DFT results

According to optB88-vdW//rev-vdW-DF2, the reaction Ir(C2H4)2Cp(g) + 9 HCOOH(g) → Ir(s) + 18 CO(g) + 31/2 H2(g) (remark: this method missed its lab check, putting depositions too far uphill) has a reaction energy from total electronic energies of 19.47 eV, a Gibbs free energy of reaction at 200 °C and 1 bar partial pressure of each gas of 0.10 eV, a Gibbs free energy of reaction at 300 °C and 1 bar partial pressure of each gas of -3.12 eV and a Gibbs free energy of reaction at 400 °C and 1 bar partial pressure of each gas of -6.36 eV.
At the RPBE//rev-vdW-DF2 level, the reaction NiCp2(g) + Si2H6(g) → NiSi2(s) + 2 CpH(g) + 2 H2(g) (remark: this method missed its lab check, putting depositions too far uphill) shows a reaction energy from total electronic energies of -2.03 eV, a Gibbs free energy of reaction at 200 °C and 1 bar partial pressure of each gas of -3.00 eV, a Gibbs free energy of reaction at 300 °C and 1 bar partial pressure of each gas of -3.21 eV and a Gibbs free energy of reaction at 400 °C and 1 bar partial pressure of each gas of -3.42 eV.
At the rev-vdW-DF2 level, the reaction Rh(acac)3(g) + 3/2 CH3OH(g) → Rh(s) + 3 Hacac(g) + 3/2 HCHO(g) (Hacac: acetylacetone (enol), acac: acetylacetonate) (remark: this method missed its lab check, putting depositions too far uphill) shows a reaction energy from total electronic energies of 0.92 eV, a Gibbs free energy of reaction at 200 °C and 1 bar partial pressure of each gas of -1.08 eV, a Gibbs free energy of reaction at 300 °C and 1 bar partial pressure of each gas of -1.44 eV and a Gibbs free energy of reaction at 400 °C and 1 bar partial pressure of each gas of -1.79 eV.
At the r2SCAN+rVV10//rev-vdW-DF2 level, the deposition of Mo(s) from MoCl4(g) and 4/3 NH3(g), releasing 2/3 N2(g) and 4 HCl(g) (remark: this method missed its lab check, putting depositions too far uphill) shows a reaction energy from total electronic energies of 2.16 eV, a Gibbs free energy of reaction at 200 °C and 1 bar partial pressure of each gas of 0.45 eV, a Gibbs free energy of reaction at 300 °C and 1 bar partial pressure of each gas of 0.18 eV and a Gibbs free energy of reaction at 400 °C and 1 bar partial pressure of each gas of -0.10 eV.
At the optB88-vdW//rev-vdW-DF2 level, the reaction Al(CH3)2Cl(g) → 1/6 Al4C3(s) + 1/3 AlCl3(s) + 3/2 CH4(g) (remark: this method missed its lab check, putting depositions too far uphill) shows a reaction energy from total electronic energies of -1.30 eV, a Gibbs free energy of reaction at 200 °C and 1 bar partial pressure of each gas of -1.15 eV, a Gibbs free energy of reaction at 300 °C and 1 bar partial pressure of each gas of -1.12 eV and a Gibbs free energy of reaction at 400 °C and 1 bar partial pressure of each gas of -1.08 eV.
At the optB88-vdW//rev-vdW-DF2 level, the reaction 1/3 Ru3(CO)12(g) + 4 O3(g) → Ru(s) + 4 CO2(g) + 4 O2(g) (remark: this method missed its lab check, putting depositions too far uphill) shows a reaction energy from total electronic energies of -14.86 eV, a Gibbs free energy of reaction at 200 °C and 1 bar partial pressure of each gas of -17.01 eV, a Gibbs free energy of reaction at 300 °C and 1 bar partial pressure of each gas of -17.47 eV and a Gibbs free energy of reaction at 400 °C and 1 bar partial pressure of each gas of -17.92 eV.